DFT results

r²SCAN run on amorphous In-Ga-Zn-O (In:Ga:Zn = 3:1:2), O atom (bonded to 3 In and 1 Ga; 3.22 Å from the defect) at an O vacancy holding two H (charge +2; as one H on metal and a hydroxyl; the missing O was bonded to 1 In and 2 Zn; nearest metals Zn at 1.9 Å, Zn at 2.0 Å, In at 2.1 Å, In at 3.3 Å and Ga at 3.4 Å) (remark: such values missed their lab check; a learned potential made the glass; the sign means little, as η is near 1) finished: ¹⁷O quadrupolar coupling constant C_Q = 2.56 MHz, η (EFG) = 0.94
LAK on r2SCAN geometries run on amorphous In-Ga-Zn-O (In:Ga:Zn = 2:1:3), O atom (bonded to 1 In and 3 Zn at 1.99 to 2.16 Å), quenched, defect-free, sample ID 6 (remark: such values missed their lab check; a learned potential made the glass) finished: ¹⁷O quadrupolar coupling constant C_Q = 2.71 MHz
HSE06 on r2SCAN geometries run on amorphous In-Ga-Zn oxide (In:Ga:Zn = 1:1:4), O atom (bonded to 1 Ga and 3 Zn; 3.37 Å from the defect) at an O vacancy (charge +2; the missing O was bonded to 1 Ga and 3 Zn; nearest metals Ga at 1.8 Å, Zn at 2.0 Å, Zn at 2.3 Å, Zn at 2.5 Å and Ga at 2.9 Å) (remark: such values missed their lab check; a learned potential made the glass) finished: ¹⁷O quadrupolar coupling constant C_Q = -1.97 MHz
LAK on r2SCAN geometries run on indium zinc oxide (amorphous, 2 In per 1 Zn), O atom (bonded to 3 In at 2.07 to 2.17 Å), quenched, defect-free, sample ID 6 (remark: such values missed their lab check; a learned potential made the glass) finished: ¹⁷O quadrupolar coupling constant C_Q = 5.33 MHz
LAK on r2SCAN geometries run on indium gallium oxide (amorphous, 3 In per 1 Ga), O atom (bonded to 2 In and 2 Ga; 3.25 Å from the defect) at an O vacancy holding two H (charge +2; as one H on metal and a hydroxyl; the missing O was bonded to 3 In and 1 Ga; nearest metals In at 2.1 Å, Ga at 2.2 Å, In at 2.2 Å, In at 2.5 Å and In at 3.4 Å) (remark: such values missed their lab check; a learned potential made the glass) finished: ¹⁷O quadrupolar coupling constant C_Q = 0.87 MHz
LAK on r2SCAN geometries run on amorphous In-Ga-Zn-O (In:Ga:Zn = 3:1:1), O atom (bonded to 3 In and 1 Ga; 3.30 Å from the defect) at an O vacancy (charge +2; the missing O was bonded to 2 In and 1 Ga; nearest metals Ga at 2.1 Å, In at 2.2 Å, In at 2.3 Å, In at 3.1 Å and Zn at 3.4 Å) (remark: such values missed their lab check; a learned potential made the glass) finished: ¹⁷O quadrupolar coupling constant C_Q = 2.70 MHz
LAK on r2SCAN geometries run on amorphous In-Ga-Zn-O (In:Ga:Zn = 2:3:1), O atom (bonded to 1 In, 1 Ga and 2 Zn; 1.61 Å from the defect) at interstitial H (charge +1; as a hydroxyl; nearest metals Zn at 2.3 Å, Zn at 2.4 Å, Ga at 2.4 Å, Ga at 2.5 Å and In at 3.0 Å) (remark: such values missed their lab check; a learned potential made the glass) finished: ¹⁷O quadrupolar coupling constant C_Q = 2.31 MHz
r2SCAN with semicore states run on amorphous In-Ga-Zn-O (In:Ga:Zn = 3:2:1), O atom (bonded to 3 In and 1 Ga at 1.79 to 2.59 Å), quenched, defect-free, sample ID 4 (remark: such values missed their lab check; a learned potential made the glass) finished: ¹⁷O quadrupolar coupling constant C_Q = -3.17 MHz
r²SCAN run on amorphous In-Ga-Zn-O (In:Ga:Zn = 2:1:1), O atom (bonded to 3 In and 1 Zn; 3.19 Å from the defect) at an O vacancy with one H 3.1 Å away (charge -1; as H on metal; the missing O was bonded to 1 Ga and 2 Zn; the metals nearest to the vacant site are Zn at 1.6 Å, Ga at 1.6 Å, Zn at 2.2 Å, Zn at 2.6 Å and In at 3.3 Å) (remark: such values missed their lab check; a learned potential made the glass; the structure isn't a minimum in HSE06; it may ionize in a larger cell; metals trap two of the electrons, and in HSE06 such forms are almost never as stable as charge +1) finished: ¹⁷O quadrupolar coupling constant C_Q = 4.79 MHz, η (EFG) = 0.40
LAK on r2SCAN geometries run on amorphous In-Ga oxide (In:Ga = 1:1), O atom (bonded to 3 Ga; 3.27 Å from the defect) at interstitial H (charge +1; as a hydroxyl; nearest metals Ga at 2.4 Å, Ga at 2.4 Å, In at 2.8 Å, In at 2.9 Å and Ga at 3.0 Å) (remark: such values missed their lab check; a learned potential made the glass; includes a lasting rearrangement of the glass) finished: ¹⁷O quadrupolar coupling constant C_Q = 3.66 MHz
r2SCAN with semicore states run on gallium zinc oxide (amorphous, 2 Ga per 1 Zn), O atom (bonded to 2 Ga and 1 Zn at 1.86 to 2.12 Å), quenched, defect-free, sample ID 7 (remark: such values missed their lab check; a learned potential made the glass) finished: ¹⁷O quadrupolar coupling constant C_Q = 4.36 MHz
LAK on r2SCAN geometries run on amorphous Ga-Zn oxide (Ga:Zn = 1:1), O atom (bonded to 1 Ga and 3 Zn; 3.08 Å from the defect) at an O vacancy with one H 2.5 Å away (charge -1; as H on metal; the missing O was bonded to 1 Ga and 2 Zn; the metals nearest to the vacant site are Ga at 1.6 Å, Zn at 1.7 Å, Zn at 2.2 Å, Ga at 2.9 Å and Ga at 3.3 Å) (remark: such values missed their lab check; a learned potential made the glass; metals trap two of the electrons) finished: ¹⁷O quadrupolar coupling constant C_Q = 1.84 MHz